Computed values

[HSE06-D3(BJ)//r²SCAN+rVV10 with a ωB97M-V cluster correction] H-covered Si(111) with one adatom bound to each topmost Si, etch step (*Si)GeH2Cl → *SiH + GeHCl(g) (GeHCl leaving), simulation cell of 1.15 nm² (remark: r2SCAN+rVV10 missed its lab check on barriers; a lower path may exist; the products lie above the transition state; the saddle covers only part of the step): activation barrier = 1.59 eV, overall barrier (largest rise from any state to a later one, desorption included) = 1.59 eV
[rev-vdW-DF2//r²SCAN+rVV10] otherwise H-terminated Si(001)-(2×1) with nonrebonded SB steps, reaction Br* + H* → HBr(g) (recombinative desorption) at two neighbouring atoms of a step's edge (Si-Br and Ge-H), A = 4.73 nm² per surface cell (remark: r2SCAN+rVV10 missed its lab check on barriers; a spin crossing wasn't calculated; a state with two lone dangling bonds may have a lower, spin-polarized form; its electronic state is in doubt; no saddle was found): activation barrier = 2.79 eV
[rev-vdW-DF2//r²SCAN+rVV10] (101) surface of α-cristobalite SiO2 with a single-silanol density of 4.9 nm⁻², etch step (*O)3Si(NH2) + HF(g) + H2O(g) → (*O)2SiF(NH2) + *OH + H2O(g) (HF breaking the Si-O back bond, with H2O as the proton's relay), simulation cell of 1.63 nm² (remark: r2SCAN+rVV10 missed its lab check on barriers): activation barrier (from the adsorbed state) = 1.11 eV, transition-state energy (relative to the separated reactants) = -0.13 eV, reverse barrier (from the adsorbed products) = 0.01 eV
[r²SCAN+rVV10] Co(0001) with 1 ML of H in fcc hollow sites, reaction aniline → NHPh* + H* (by N-H scission), A = 0.84 nm² per cell (remark: this method missed its lab check on barriers): activation barrier (from the adsorbed state) = 2.12 eV, transition-state energy (relative to the separated reactants) = 1.40 eV
[HSE06-D3(BJ)//r²SCAN+rVV10] amorphous Si3N4 with surface densities of 4.3 NH2 and 4.3 NH per nm², reaction C2H3O2* + H* → AcOH at a full inhibitor layer of acetic acid (bound by AcOH + NH2* → C2H3O2* + NH3; 4.3 per nm²), A = 1.16 nm² per cell (remark: r2SCAN+rVV10 missed its lab check on layers' densities and losses; a higher saddle may lie on the way; its edge-sharing tetrahedra may be unusually reactive; one patch of a glass that a learned potential made; the saddle may be that of another motion; the slab has a lower form): activation barrier = 2.16 eV
[HSE06-D3(BJ)//r²SCAN+rVV10] a-Al2O3 surface covered with fluorine at 7.2 atoms/nm², reaction HfCl4 → HfCl3* + Cl*, A = 1.11 nm² per cell (remark: r2SCAN+rVV10 missed its lab check on barriers; an unconfirmed saddle; includes a rearrangement of the surface; one patch of a glass that a learned potential made; the slab has a lower form): activation barrier (from the adsorbed state) = 0.24 eV
[HSE06-D3(BJ)//r²SCAN+rVV10] hydroxylated m-HfO2(-111), OH_t = 2.3 nm⁻² and OH_br = 2.3 nm⁻² (t = terminal, br = bridging), reaction O-Hf(NEtMe)3* + O3 → O-Hf(NEtMe)2(NMeCHMe-OOOH)* (oxidant's insertion; following O-H* + Hf(NEtMe)4 → O-Hf(NEtMe)3* + HNEtMe; the grafted Hf is bonded to two O of the surface), A = 1.31 nm² per surface cell (remark: not checked against measurements; a barrierless path may exist; a higher saddle may lie on the way; a lower path may exist; a spin crossing wasn't calculated; one determinant describes ozone poorly): activation barrier (from an intermediate) = 0.85 eV, transition-state energy (relative to the separated reactants) = -0.67 eV, reverse barrier = 1.92 eV
[r²SCAN+rVV10] otherwise clean Ge(001)-2×1, strained by +1.5% in its plane, reaction Cl* + H* → HCl(g) (recombinative desorption) at neighbouring atoms of two dimers in one row (Ge-Cl and Ge-H), 2.64 nm² cell (remark: this method missed its lab check on barriers): activation barrier = 1.43 eV, reverse barrier (from the adsorbed products) = 0.01 eV, overall barrier (largest rise from any state to a later one, desorption included) = 1.81 eV
[HSE06-D3(BJ)//r²SCAN+rVV10] F-terminated β-Ga2O3(010) (11.6 F/nm²), ligand transfer F* + GaCl3 → Cl* + GaFCl2, which hands Cl to a top Ga atom (originally bonded to 3 F and 2 O), surface area of 1.37 nm² per cell (remark: r2SCAN+rVV10 missed its lab check on barriers; a higher saddle may lie on the way; a lower path may exist; the surface is metastable, as it has a lower form): activation barrier (from the adsorbed state) = 0.80 eV, transition-state energy (relative to the separated reactants) = -1.09 eV, reverse barrier (from the adsorbed products) = 0.37 eV